First-principles data

With r²SCAN, we obtain for the N–S complex (N_{O}–S_{O}) in low quartz (silicon(IV) oxide) (charge -1, atom: S with 2 Si at 2.05 to 2.14 Å, part of the defect) a Bader charge of S (ground state) of -1.40 e.
Calculations on O on S's site next to O on S's site in 2H-MoS2 [P63/mmc] (2H polytype, at the measured lattice, charge 0, atom: S with 3 Mo at 2.39 to 2.41 Å, 5.5 Å from the defect) with r²SCAN yield a Bader charge of S (ground state) of -0.63 e and a change in the Bader charge of S (from the perfect crystal) of 0.00 e.